Relaxed structures from a DFT study of interstitial Ca at the 90° Shockley partial in Si (Fd-3m)

They can include metastable forms and reference structures, such as a clean host or a free molecule. Learned potentials proposed many of the starting structures, and made any amorphous part.

The defect in the dipole's cell (CaSi576, net moment 0.1 μB), relaxed in r2SCAN:
577
Lattice="18.8433 -18.9121 -0.0004 21.0148 18.9121 -0.0003 0 0 15.3992" pbc="T T T"
Si 16.452 -12.995 0.024
Si 23.094 -12.975 0.038
Si 18.668 -12.203 0.027
Si 25.266 -12.131 0.04
Si 11.924 -9.847 0.021
Si 25.242 -9.79 0
Si 7.475 -6.647 0.043
Si 9.705 -5.786 0.039
Si 35.877 0.388 0.042
Si 35.366 2.719 0.044
Si 30.683 5.868 0.009
Si 32.932 6.666 0.016
Si 26.249 9.067 0.003
Si 15.202 9.83 -0.002
Si 28.485 9.87 0.026
Si 15.181 12.162 0.048
Si 21.765 12.203 0.023
Si 17.371 12.953 0.011
Si 23.977 12.999 0.036
Si 17.3 15.29 0.022
Si 21.028 -16.146 0.07
Si 16.557 -15.353 0.058
Si 9.699 -3.371 0.061
Si 31.938 -2.843 0.149
Si 5.081 -2.744 0.09
Si 38.084 -0.408 0.079
Si 2.513 0.41 0.144
Si 8.648 2.904 0.125
Si 4.357 3.582 0.085
Si 23.889 15.357 0.066
Si 19.462 16.138 0.055
Si 4.761 -0.388 0.233
Si 9.095 0.625 0.522
Si 32.471 -0.595 0.687
Si 11.36 0.632 1.426
Si 15.735 -0.4 1.702
Si 13.146 -3.477 1.824
Si 19.881 -3.55 1.845
Si 15.441 -2.745 1.827
Si 22.113 -2.737 1.847
Si 34.695 -0.599 1.785
Si 28.8 -0.457 1.772
Si 22.382 -0.387 1.787
Si 17.991 0.392 1.775
Si 24.634 0.411 1.753
Si 18.277 2.741 1.832
Si 11.774 2.914 1.787
Si 13.988 3.599 1.813
Si 13.028 -13.073 1.95
Si 15.278 -12.255 1.939
Si 15.268 -9.869 1.917
Si 21.947 -9.836 1.921
Si 28.517 -9.786 1.881
Si 17.503 -9.076 1.913
Si 10.805 -9.026 1.947
Si 24.144 -9.02 1.919
Si 30.732 -6.769 1.887
Si 17.541 -6.708 1.878
Si 24.164 -6.675 1.889
Si 13.079 -5.858 1.876
Si 19.773 -5.91 1.878
Si 26.372 -5.89 1.879
Si 26.441 -3.546 1.862
Si 28.66 -2.811 1.892
Si 31.593 2.72 1.94
Si 24.941 2.755 1.855
Si 34.082 3.433 1.928
Si 20.509 3.548 1.85
Si 27.23 3.505 1.865
Si 14.049 5.939 1.855
Si 20.626 5.906 1.881
Si 27.315 5.88 1.899
Si 16.257 6.701 1.879
Si 22.855 6.703 1.892
Si 9.685 6.809 1.868
Si 16.282 9.044 1.919
Si 22.898 9.064 1.921
Si 11.898 9.824 1.88
Si 18.482 9.841 1.919
Si 25.127 9.854 1.932
Si 18.456 12.192 1.95
Si 17.728 -16.152 1.965
Si 19.917 -15.344 1.987
Si 19.792 -12.99 1.954
Si 21.989 -12.19 1.957
Si 10.825 -6.622 1.952
Si 32.925 -6.016 1.996
Si 6.322 -5.881 1.973
Si 6.254 -3.509 2.006
Si 35.076 -2.899 1.973
Si 8.474 -2.646 2.021
Si 39.086 0.407 2.021
Si 5.445 2.774 2.023
Si 7.571 3.67 2.037
Si 7.507 6.002 1.97
Si 29.569 6.65 1.955
Si 29.597 9.047 1.953
Si 25.111 12.223 1.958
Si 20.655 12.985 1.955
Si 20.566 15.337 1.978
Si 22.756 16.146 1.998
Si 32.902 -3.695 2.075
Si 1.464 -0.404 2.066
Si 30.951 0.34 2.18
Si 5.817 0.426 2.188
Si 8.095 -0.307 2.381
Si 12.374 -0.304 3.421
Si 14.664 0.405 3.601
Si 12.026 -2.647 3.74
Si 19.066 -0.407 3.706
Si 25.556 -0.394 3.733
Si 21.313 0.407 3.722
Si 27.763 0.373 3.687
Si 14.993 2.749 3.73
Si 10.774 3.766 3.737
Si 18.625 -9.85 3.841
Si 25.22 -9.817 3.848
Si 14.157 -9.059 3.838
Si 20.84 -9.055 3.84
Si 27.416 -9.04 3.809
Si 14.191 -6.677 3.803
Si 20.865 -6.699 3.808
Si 27.412 -6.72 3.804
Si 29.632 -6.046 3.806
Si 16.441 -5.91 3.798
Si 23.076 -5.893 3.808
Si 29.637 -3.74 3.808
Si 16.541 -3.547 3.758
Si 23.165 -3.541 3.779
Si 18.798 -2.757 3.766
Si 25.378 -2.747 3.779
Ca 33.108 1.216 3.78
Si 28.282 2.692 3.831
Si 21.592 2.756 3.773
Si 17.215 3.536 3.76
Si 23.845 3.554 3.785
Si 17.321 5.892 3.799
Si 23.959 5.914 3.815
Si 10.777 6.072 3.781
Si 12.995 6.75 3.784
Si 19.536 6.693 3.809
Si 26.208 6.691 3.829
Si 19.574 9.05 3.842
Si 12.997 9.072 3.808
Si 21.017 -16.152 3.926
Si 16.616 -15.348 3.885
Si 16.444 -12.993 3.868
Si 23.083 -12.988 3.889
Si 18.665 -12.209 3.87
Si 25.254 -12.151 3.889
Si 11.92 -9.857 3.867
Si 7.477 -6.65 3.894
Si 9.707 -5.788 3.889
Si 9.701 -3.371 3.91
Si 5.079 -2.746 3.943
Si 37.988 -0.441 3.907
Si 35.721 0.31 3.87
Si 35.43 2.766 3.864
Si 4.347 3.573 3.937
Si 30.677 5.847 3.912
Si 32.921 6.653 3.879
Si 26.249 9.067 3.854
Si 15.201 9.825 3.855
Si 21.788 9.847 3.85
Si 28.487 9.866 3.881
Si 15.176 12.155 3.913
Si 21.764 12.205 3.881
Si 17.356 12.97 3.887
Si 23.977 12.998 3.889
Si 17.284 15.316 3.936
Si 23.886 15.356 3.921
Si 19.457 16.121 3.912
Si 31.767 -2.868 3.984
Si 2.505 0.405 4.006
Si 8.649 2.904 3.975
Si 30.604 3.448 3.971
Si 4.758 -0.389 4.09
Si 9.098 0.626 4.372
Si 31.049 -0.656 4.452
Si 11.363 0.632 5.275
Si 28.884 -0.634 5.456
Si 15.739 -0.399 5.552
Si 17.995 0.39 5.625
Si 11.774 2.915 5.637
Si 28.515 -9.787 5.732
Si 30.727 -6.775 5.742
Si 17.544 -6.703 5.728
Si 24.137 -6.703 5.739
Si 13.082 -5.859 5.724
Si 19.774 -5.91 5.73
Si 26.341 -5.939 5.727
Si 19.877 -3.552 5.699
Si 26.377 -3.608 5.709
Si 13.148 -3.478 5.673
Si 28.584 -2.933 5.71
Si 15.444 -2.745 5.677
Si 22.105 -2.742 5.704
Si 22.332 -0.39 5.673
Si 24.557 0.422 5.671
Si 18.278 2.738 5.682
Si 24.918 2.761 5.722
Si 20.511 3.546 5.701
Si 13.988 3.6 5.662
Si 14.048 5.94 5.704
Si 20.626 5.904 5.731
Si 16.257 6.698 5.73
Si 22.856 6.701 5.744
Si 9.685 6.808 5.719
Si 11.9 9.82 5.735
Si 17.696 -16.157 5.841
Si 19.893 -15.354 5.839
Si 13.075 -13.034 5.794
Si 19.776 -13 5.804
Si 15.305 -12.227 5.794
Si 21.975 -12.203 5.806
Si 15.28 -9.853 5.766
Si 21.932 -9.85 5.771
Si 17.512 -9.067 5.762
Si 10.807 -9.03 5.798
Si 24.127 -9.043 5.769
Si 10.828 -6.625 5.801
Si 32.906 -5.965 5.826
Si 6.323 -5.882 5.824
Si 34.99 -2.775 5.838
Si 27.201 3.527 5.751
Si 34.17 3.497 5.822
Si 27.307 5.894 5.765
Si 7.507 6.001 5.821
Si 29.564 6.656 5.831
Si 16.282 9.04 5.773
Si 22.898 9.062 5.772
Si 29.598 9.051 5.813
Si 18.48 9.84 5.772
Si 25.127 9.853 5.783
Si 18.451 12.192 5.808
Si 25.113 12.222 5.809
Si 20.647 12.994 5.808
Si 20.557 15.349 5.847
Si 22.748 16.15 5.849
Si 32.844 -3.626 5.903
Si 6.257 -3.511 5.855
Si 8.476 -2.646 5.87
Si 1.404 -0.405 5.9
Si 34.597 -0.431 5.899
Si 38.992 0.395 5.87
Si 31.887 2.691 5.946
Si 5.445 2.773 5.873
Si 7.571 3.669 5.887
Si 5.825 0.428 6.036
Si 8.1 -0.307 6.23
Si 32.228 0.29 6.307
Si 12.376 -0.304 7.271
Si 27.964 0.321 7.435
Si 25.684 -0.398 7.538
Si 14.666 0.405 7.451
Si 16.442 -5.909 7.649
Si 29.627 -3.739 7.65
Si 16.541 -3.547 7.611
Si 23.173 -3.535 7.634
Si 18.796 -2.758 7.621
Si 25.39 -2.744 7.63
Si 12.028 -2.647 7.589
Si 19.048 -0.406 7.571
Si 21.286 0.41 7.599
Si 28.34 2.667 7.642
Si 14.992 2.751 7.58
Si 21.584 2.757 7.631
Si 17.214 3.533 7.609
Si 23.836 3.56 7.649
Si 10.774 3.766 7.588
Si 17.321 5.889 7.649
Si 10.777 6.072 7.633
Si 12.996 6.748 7.635
Si 16.448 -12.997 7.725
Si 23.079 -12.989 7.738
Si 18.663 -12.207 7.724
Si 25.252 -12.153 7.739
Si 11.924 -9.86 7.717
Si 18.627 -9.848 7.693
Si 25.218 -9.82 7.699
Si 14.16 -9.057 7.689
Si 20.841 -9.053 7.692
Si 27.415 -9.043 7.661
Si 14.191 -6.676 7.654
Si 20.868 -6.696 7.66
Si 27.411 -6.724 7.656
Si 7.477 -6.647 7.746
Si 29.632 -6.044 7.661
Si 23.08 -5.891 7.662
Si 9.708 -5.789 7.738
Si 23.955 5.919 7.671
Si 32.938 6.649 7.729
Si 19.535 6.691 7.658
Si 26.203 6.699 7.69
Si 19.574 9.047 7.69
Si 12.997 9.069 7.661
Si 26.248 9.073 7.71
Si 15.194 9.842 7.695
Si 21.786 9.848 7.698
Si 28.487 9.87 7.736
Si 15.162 12.179 7.743
Si 21.763 12.206 7.726
Si 17.341 12.997 7.727
Si 23.975 13.001 7.735
Si 21.01 -16.152 7.773
Si 16.547 -15.356 7.751
Si 9.703 -3.372 7.759
Si 31.757 -2.869 7.849
Si 5.081 -2.743 7.788
Si 37.934 -0.403 7.804
Si 2.489 0.404 7.83
Si 35.668 0.394 7.814
Si 35.348 2.747 7.76
Si 8.648 2.905 7.825
Si 30.664 3.393 7.828
Si 4.343 3.571 7.785
Si 30.698 5.807 7.754
Si 17.247 15.35 7.763
Si 23.888 15.36 7.767
Si 19.425 16.154 7.764
Si 4.747 -0.388 7.923
Si 9.101 0.627 8.221
Si 31.244 -0.608 8.301
Si 11.364 0.633 9.124
Si 29.006 -0.6 9.284
Si 15.731 -0.4 9.407
Si 13.146 -3.478 9.524
Si 15.441 -2.746 9.529
Si 22.385 -0.386 9.508
Si 17.985 0.391 9.486
Si 24.638 0.409 9.484
Si 18.271 2.739 9.535
Si 11.775 2.917 9.487
Si 13.988 3.603 9.513
Si 15.313 -12.214 9.646
Si 15.288 -9.843 9.619
Si 21.94 -9.843 9.622
Si 28.516 -9.787 9.584
Si 17.519 -9.058 9.614
Si 10.81 -9.031 9.646
Si 24.135 -9.034 9.62
Si 30.732 -6.775 9.594
Si 17.55 -6.696 9.58
Si 24.151 -6.692 9.59
Si 13.081 -5.859 9.575
Si 19.781 -5.903 9.582
Si 26.356 -5.922 9.579
Si 26.411 -3.586 9.558
Si 19.886 -3.545 9.552
Si 28.622 -2.89 9.554
Si 22.118 -2.736 9.558
Si 24.945 2.753 9.563
Si 20.502 3.548 9.554
Si 27.241 3.497 9.575
Si 14.048 5.944 9.558
Si 20.622 5.904 9.581
Si 27.321 5.874 9.602
Si 16.256 6.703 9.574
Si 22.85 6.706 9.595
Si 9.684 6.808 9.57
Si 16.28 9.047 9.611
Si 22.896 9.066 9.621
Si 11.9 9.821 9.587
Si 18.479 9.846 9.613
Si 25.123 9.86 9.633
Si 18.45 12.199 9.64
Si 17.699 -16.144 9.68
Si 19.895 -15.347 9.689
Si 13.086 -13.02 9.658
Si 19.785 -12.993 9.655
Si 21.982 -12.196 9.657
Si 10.827 -6.625 9.65
Si 32.913 -5.971 9.678
Si 6.321 -5.874 9.67
Si 6.256 -3.504 9.702
Si 34.994 -2.764 9.695
Si 8.476 -2.645 9.718
Si 1.438 -0.399 9.746
Si 39.053 0.411 9.703
Si 31.955 2.649 9.741
Si 5.44 2.774 9.722
Si 34.169 3.523 9.677
Si 7.568 3.669 9.737
Si 7.505 6.001 9.671
Si 29.58 6.635 9.67
Si 29.603 9.039 9.658
Si 25.111 12.228 9.657
Si 20.647 12.997 9.65
Si 20.555 15.352 9.676
Si 22.748 16.152 9.692
Si 32.856 -3.638 9.751
Si 34.623 -0.416 9.777
Si 5.817 0.427 9.875
Si 8.095 -0.306 10.073
Si 32.351 0.317 10.118
Si 12.37 -0.304 11.122
Si 28.014 0.329 11.263
Si 14.658 0.405 11.303
Si 12.025 -2.647 11.439
Si 19.07 -0.405 11.416
Si 25.729 -0.386 11.386
Si 21.321 0.406 11.437
Si 14.99 2.75 11.43
Si 10.774 3.768 11.438
Si 18.636 -9.839 11.544
Si 25.224 -9.813 11.55
Si 14.163 -9.052 11.54
Si 20.85 -9.045 11.543
Si 27.421 -9.034 11.512
Si 14.193 -6.671 11.505
Si 20.879 -6.687 11.512
Si 27.425 -6.713 11.507
Si 29.644 -6.027 11.512
Si 16.444 -5.906 11.5
Si 23.093 -5.88 11.513
Si 29.653 -3.721 11.497
Si 16.543 -3.544 11.461
Si 23.194 -3.525 11.486
Si 18.8 -2.755 11.472
Si 25.417 -2.731 11.479
Si 28.373 2.669 11.488
Si 21.589 2.757 11.474
Si 17.211 3.539 11.46
Si 23.84 3.554 11.482
Si 17.318 5.895 11.496
Si 23.956 5.914 11.513
Si 10.777 6.074 11.484
Si 19.533 6.692 11.506
Si 26.205 6.693 11.522
Si 12.994 6.756 11.489
Si 19.574 9.047 11.532
Si 12.996 9.081 11.518
Si 15.201 9.833 11.542
Si 21.786 9.849 11.546
Si 21.011 -16.148 11.623
Si 16.565 -15.343 11.601
Si 16.46 -12.985 11.574
Si 23.084 -12.984 11.589
Si 18.674 -12.198 11.575
Si 25.256 -12.147 11.59
Si 11.925 -9.852 11.571
Si 7.474 -6.642 11.588
Si 9.707 -5.787 11.587
Si 9.701 -3.371 11.609
Si 5.08 -2.742 11.637
Si 38.022 -0.396 11.631
Si 35.795 0.418 11.603
Si 35.371 2.762 11.596
Si 30.717 3.374 11.626
Si 4.344 3.575 11.637
Si 30.711 5.797 11.599
Si 32.941 6.662 11.58
Si 26.248 9.07 11.551
Si 28.484 9.877 11.571
Si 15.18 12.165 11.584
Si 21.764 12.208 11.571
Si 17.358 12.986 11.569
Si 23.976 13.002 11.584
Si 17.278 15.336 11.592
Si 23.887 15.361 11.613
Si 19.449 16.153 11.603
Si 31.792 -2.873 11.706
Si 2.513 0.41 11.68
Si 8.648 2.906 11.674
Si 4.762 -0.385 11.775
Si 9.094 0.627 12.069
Si 31.376 -0.598 12.173
Si 11.358 0.632 12.974
Si 29.105 -0.572 13.102
Si 15.734 -0.398 13.252
Si 17.99 0.393 13.325
Si 24.664 0.41 13.328
Si 11.773 2.914 13.337
Si 28.522 -9.776 13.435
Si 17.553 -6.693 13.43
Si 24.167 -6.678 13.442
Si 13.081 -5.857 13.425
Si 19.783 -5.901 13.431
Si 26.376 -5.901 13.43
Si 26.445 -3.563 13.41
Si 13.146 -3.476 13.374
Si 19.89 -3.543 13.401
Si 28.662 -2.85 13.401
Si 15.441 -2.744 13.378
Si 22.124 -2.733 13.405
Si 22.402 -0.386 13.36
Si 18.275 2.742 13.382
Si 24.939 2.758 13.4
Si 20.508 3.549 13.4
Si 27.22 3.511 13.39
Si 13.986 3.599 13.362
Si 14.048 5.939 13.405
Si 20.624 5.907 13.429
Si 27.314 5.885 13.441
Si 16.255 6.702 13.427
Si 22.854 6.703 13.44
Si 9.688 6.817 13.422
Si 11.9 9.846 13.445
Si 17.703 -16.145 13.533
Si 19.899 -15.343 13.544
Si 13.099 -13.009 13.503
Si 19.789 -12.989 13.507
Si 15.321 -12.204 13.494
Si 21.986 -12.189 13.509
Si 15.292 -9.837 13.469
Si 21.947 -9.836 13.473
Si 17.522 -9.054 13.464
Si 10.808 -9.023 13.495
Si 24.144 -9.022 13.471
Si 30.739 -6.74 13.456
Si 10.826 -6.62 13.502
Si 32.941 -5.991 13.521
Si 6.321 -5.879 13.52
Si 35.045 -2.778 13.52
Si 34.816 -0.408 13.537
Si 39.094 0.416 13.549
Si 34.196 3.534 13.522
Si 7.51 6.007 13.521
Si 29.564 6.67 13.482
Si 16.282 9.045 13.464
Si 22.897 9.064 13.468
Si 29.597 9.062 13.493
Si 18.484 9.833 13.46
Si 25.126 9.854 13.48
Si 18.462 12.18 13.481
Si 25.111 12.223 13.505
Si 20.653 12.992 13.499
Si 20.565 15.347 13.522
Si 22.756 16.151 13.542
Si 32.915 -3.666 13.584
Si 6.254 -3.508 13.553
Si 8.474 -2.646 13.568
Si 1.467 -0.397 13.597
Si 31.987 2.666 13.575
Si 5.447 2.777 13.57
Si 7.573 3.674 13.586
Si 5.821 0.429 13.732
Si 8.096 -0.307 13.927
Si 32.611 0.365 13.904
Si 12.372 -0.304 14.971
Si 28.082 0.348 15.1
Si 25.766 -0.39 15.228
Si 14.662 0.405 15.151
Si 16.442 -5.907 15.349
Si 16.542 -3.545 15.309
Si 23.195 -3.525 15.332
Si 18.797 -2.754 15.317
Si 25.421 -2.728 15.324
Si 12.025 -2.646 15.289
Si 19.062 -0.404 15.257
Si 21.307 0.41 15.271
Si 14.992 2.749 15.279
Si 28.326 2.702 15.308
Si 21.591 2.758 15.323
Si 17.213 3.537 15.309
Si 30.613 3.482 15.348
Si 23.847 3.555 15.331
Si 10.773 3.765 15.287
Si 17.32 5.893 15.348
Si 10.778 6.07 15.332
Si 12.996 6.748 15.334
Si 18.631 -9.844 15.394
Si 14.16 -9.053 15.389
Si 20.847 -9.047 15.392
Si 27.442 -8.997 15.362
Si 14.192 -6.672 15.356
Si 20.877 -6.689 15.36
Si 27.462 -6.662 15.359
Si 23.091 -5.88 15.36
Si 29.682 -5.919 15.372
Si 29.723 -3.57 15.372
Si 23.958 5.915 15.363
Si 19.535 6.693 15.358
Si 26.207 6.69 15.374
Si 19.574 9.05 15.388
Si 12.999 9.07 15.359
Si 21.788 9.846 15.397
